When the initial uptake of bis(ethylcyclopentadienyl)ruthenium after the inhibitor pyridine (100 Pa; a full layer wherever it stays) on clean Mo(110) vs. SiOCH modelled as methylated a-SiO2 with 2.8 Si-CH3/nm² and 1.4 OH/nm² (partial pressure of the precursor: 10 Pa) is calculated with transition-state theory on r²SCAN+rVV10 (no better than guessing on published processes) (remark: this method missed its lab check on sticking probabilities; first steps on ideal surfaces, not a film's selectivity; one patch of a glass that a learned potential made; the slab may have a lower form; this approach missed its lab check on selectivity; uptake on Mo(110) may be too high; uptake on SiOCH may be too high), the log10 uptake rate on Mo(110) minus log10 uptake rate on SiOCH at 250 °C is 3.6 and the log10 uptake rate on Mo(110) minus log10 uptake rate on SiOCH at 350 °C is 2.1.